Calculated properties

| compound | case | method | remark | initial-state O 1s binding energy relative to the average for oxygen in the defect-free film [eV] | defect-induced initial-state shift in the O 1s binding energy of the same atom [eV] |
|---|---|---|---|---|---|
| amorphous InGaZnO4 of low density (5.53 g/cm³) | O atom (bonded to 1 In, 1 Ga and 2 Zn; to 1 In and 2 Ga without the defect; 2.90 Å from the defect) at interstitial H (charge -1; as a hydroxyl; nearest metals Zn at 2.4 Å, Ga at 2.5 Å, In at 2.5 Å, In at 2.8 Å and Ga at 3.2 Å) | DFT-r2SCAN | not checked against measurements; a learned potential made the glass; metals trap two of the electrons, and in HSE06 such forms are almost never as stable as charge +1; includes a lasting rearrangement of the glass; without the cell's charged background, about 0.2 eV higher per unit of positive charge; with the core hole its sign may differ | -0.29 | -0.29 |